Within one-shot HSE06 on r²SCAN+rVV10 orbitals and geometries, the 6-cation-layer free-standing (100) slab of C2/m θ-Al₂O₃ (N-substituted ending, 1 replacements of 3 O by 2 N per face per 33 Å² cell, 2×1, hkl relative to a 11.8 Å × 2.9 Å × 5.6 Å cell) (remark: not checked against measurements; the k-mesh can miss a band edge) is found to have an ionization energy averaged over both surfaces of 6.97 eV, a depth of the conduction band minimum below the vacuum level, averaged over both faces of 3.39 eV and a calculated band gap (counting any surface states) of 3.58 eV.
a free-standing (001) slab of antipolar orthorhombic (Pbca) Hf₀.₅Zr₀.₅O₂ with 6 cation layers (orientation referred to a 10.0 × 5.2 × 5.1 Å cell, alternate Hf and Zr planes, clean slab, 2 Y replacing Hf and 1 O vacancy per 53 Å² lateral cell, dopants in the second cation plane) was studied in r²SCAN+rVV10 (remark: not checked against measurements; includes a lasting rearrangement of the host; the k-mesh can miss a band edge), where its IE (dopant-side face) equals 7.85 eV, its ionization potential on the side away from the dopants equals 6.73 eV, its EA (surface nearest the dopants) equals 4.22 eV, its electron affinity Eea of the film face away from the dopants equals 3.10 eV and its calculated band gap (counting any surface states) equals 3.63 eV.
Within one-shot HSE06 on r²SCAN+rVV10 orbitals and geometries, a free-standing (110) film of 4 cation layers cut from rutile (P42/mnm) TiO2 (2×1 cell, with 1 × (O replaced by 2 Cl) on each face per 38 Å² cell) (remark: this method missed its lab check; the k-mesh can miss a band edge) is found to have an IP (bulk VBM, average of both sides) of 8.80 eV.
Within r²SCAN+rVV10, a freestanding (100)-oriented tetragonal Hf₀.₅Zr₀.₅O₂ (P42/nmc) thin film with a thickness of 8 cation layers (indexing cell: 3.6 × 3.6 × 5.2 Å, cation order: alternating Hf/Zr planes, NH₃ coverage: 1 per 37 Å² cell on each face) (remark: not checked against measurements; it may have no barrier to the lower form; sensitive to the arrangement of H; only metastable; the k-mesh can miss a band edge) is found to have an ionization energy averaged over both surfaces of 5.70 eV, a depth of the conduction band minimum below the vacuum level, averaged over both faces of 1.65 eV and a calculated band gap (counting any surface states) of 4.05 eV.
Within one-shot HSE06 on r²SCAN+rVV10 orbitals and geometries, a free-standing (111) slab of cubic (Fm-3m) ZrO₂ with 5 cation layers (at +3% biaxial strain, bare, held to its symmetry) (remark: not checked against measurements; keeps its phase only while its symmetry is held; the k-mesh can miss a band edge) is found to have an ionization energy averaged over both surfaces of 7.60 eV, a depth of the conduction band minimum below the vacuum level, averaged over both faces of 2.45 eV and a calculated band gap (counting any surface states) of 5.14 eV.
a freestanding (101)-oriented tetragonal Hf₀.₅Zr₀.₅O₂ (P42/nmc) thin film with a thickness of 6 cation layers (indices based on a 3.6 × 3.6 × 5.2 Å cell, Hf/Zr alternating planes, bare surfaces, 1 Be at Hf sites with 1 V_O per 45 Å² cell, dopants in the central layers) was studied in one-shot HSE06 on r²SCAN+rVV10 orbitals and geometries (remark: not checked against measurements; the doped film is only metastable; the k-mesh can miss a band edge), where its ionization energy (IE) on the side with the higher vacuum energy equals 7.89 eV, its ionization energy (IE) on the side with the lower vacuum energy equals 7.51 eV, its electron affinity of the surface with the higher vacuum level equals 2.44 eV, its electron affinity relative to the lower of the film's two vacuum levels equals 2.07 eV and its calculated band gap (counting any surface states) equals 5.44 eV.
Within one-shot HSE06 on r²SCAN+rVV10 orbitals and geometries, a free-standing fluorite (Fm-3m) CeO₂(111) slab with 5 cation layers (3 O replaced by 2 F apiece on each surface per 51 Å² cell) (remark: this method missed its lab check; the k-mesh can miss a band edge) is found to have an IP (bulk VBM, average of both sides) of 8.24 eV.
Within one-shot HSE06 on r²SCAN+rVV10 orbitals and geometries, a free-standing (010) slab of polar orthorhombic (Pca21) HfO₂ with 2 cation layers (top and bottom surfaces each losing 2 O per 26 Å² cell and gaining 2 F per O lost, polar direction c) (remark: not checked against measurements; it may have no barrier to the lower form; only metastable; the k-mesh can miss a band edge) is found to have an ionization energy averaged over both surfaces of 11.29 eV, a depth of the conduction band minimum below the vacuum level, averaged over both faces of 3.80 eV and a calculated band gap (counting any surface states) of 7.48 eV.
a free-standing (001) slab of polar orthorhombic (Pca21) ZrO₂ with 6 cation layers (polar axis [001], 1×2 slab with 2 OH⁻ added to the positively poled face and 2 H⁺ to the negatively poled face, 2 Zr replaced by Lu and 1 O removed per 53 Å² cell, Lu in the outermost cation layer of the negatively poled face) was studied in r²SCAN+rVV10 (remark: not checked against measurements; sensitive to the arrangement of H; the k-mesh can miss a band edge; 4f levels left out), where its ionization energy (IE) of the surface toward which the polarization points equals 6.43 eV, its ionisation energy at the polarisation's negative face equals 6.34 eV, its electron affinity (positive polarization face) equals 2.67 eV, its electron affinity of the negative polar surface equals 2.58 eV and its calculated band gap (counting any surface states) equals 3.76 eV.
an m-HfO₂ (001) slab in vacuum (P21/c, 6 cation layers) (2×1 cell, bare, 1 Nb on Hf sites and 1 N on O sites per 53 Å² cell, dopants in the outermost cation layer) was studied in r²SCAN+rVV10 (remark: not checked against measurements; the k-mesh can miss a band edge), where its IE (dopant-side face) equals 7.35 eV, its ionization potential on the side away from the dopants equals 7.35 eV, its EA (surface nearest the dopants) equals 3.59 eV, its electron affinity Eea of the film face away from the dopants equals 3.59 eV and its calculated band gap (counting any surface states) equals 3.76 eV.
the 7-cation-layer free-standing (0001) slab of hexagonal wurtzite ZnO (P63mc) (2×2 cell, with 2 × (OH⁻ added on the positive face and H⁺ added on the negative face), doped with 1 In for Zn and 1 N for O per 36 Å² cell, dopants in the outermost cation layer at the polarization's negative face) was studied in one-shot HSE06 on r²SCAN+rVV10 orbitals and geometries (remark: not checked against measurements; sensitive to the arrangement of H; the k-mesh can miss a band edge), where its ionization energy (IE) of the surface toward which the polarization points equals 5.25 eV, its ionisation energy at the polarisation's negative face equals 6.06 eV, its electron affinity (positive polarization face) equals 2.71 eV, its electron affinity of the negative polar surface equals 3.52 eV and its calculated band gap (counting any surface states) equals 2.54 eV.
a freestanding (101)-oriented tetragonal ZrO₂ (P42/nmc) thin film with a thickness of 6 cation layers (indexed on a 3.6 × 3.6 × 5.2 Å cell, with 2 H2O taken up on each face, doped with 1 Ge for Zr per 45 Å² cell, dopants in the middle layers) was studied in r²SCAN+rVV10 (remark: not checked against measurements; sensitive to the arrangement of H; the k-mesh can miss a band edge), where its ionization energy averaged over both surfaces equals 6.88 eV, its depth of the conduction band minimum below the vacuum level, averaged over both faces equals 2.21 eV and its calculated band gap (counting any surface states) equals 4.68 eV.